{"compound": "Ag2PbZnS4", "space_group": "I-4", "method": "r²SCAN+rVV10", "G [GPa]": 14, "Young's modulus of elasticity [GPa]": 38}
{"compound": "monoclinic Li₂BeB₄C₄", "space_group": "P2₁/m", "method": "HSE06", "calculated band gap [eV]": 1.19}
{"compound": "chalcopyrite CuBTe₂", "method": "r²SCAN+rVV10", "calculated min. direct gap [eV]": 1.36}
{"compound": "monoclinic Pr₈CoV₃O₁₆(AsO₄)₄", "space_group": "Cm", "method": "r2SCAN", "atomic volume [Å3/atom]": 14.7}
{"compound": "hexagonal yttrium orthoaluminate", "method": "r²SCAN+U ΔSCF, scaled to measurement", "estimated E_abs (Ce³⁺, lowest 4f→5d) [eV]": 2.98}
{"compound": "monoclinic Tl₂Ca₂HfTa₂O₁₀", "space_group": "P2₁/c", "method": "r²SCAN, for its lowest face", "surface formation energy per unit area [J m⁻²]": 0.08, "ionisation energy (IE) for this crystal face [eV]": 5.56}
{"compound": "hexagonal Nb₁₂InSnSi₄C₆(0001) slab", "space_group": "P6̄", "method": "r2SCAN", "surface energy per unit area [J m⁻²]": 1.79}
{"compound": "monoclinic CsBa₂AgHg₂Te₂Se₂F₂", "space_group": "Cm", "method": "r²SCAN+rVV10", "atomic volume [Å3/atom]": 28.7}
{"compound": "monoclinic mercury niobium oxide (Hg₂Nb₂O₇)", "space_group": "C2/c", "method": "r2SCAN", "bulk elastic modulus [GPa]": 72}
{"compound": "KSr2Ti2TaN6", "space_group": "P4/nmm", "system": "(001) surface", "method": "r2SCAN", "surface energy per unit area [J m⁻²]": 0.22}
{"compound": "monoclinic Pt₆Al₃Ge₂Si", "space_group": "P2₁", "method": "r2SCAN", "atomic volume [Å3/atom]": 15.7}
{"compound": "orthorhombic lithium yttrium hydride (LiYH₄)", "space_group": "Pban", "method": "r²SCAN+U ΔSCF, scaled to measurement", "estimated E_abs (Ce³⁺, lowest 4f→5d) [eV]": 1.78}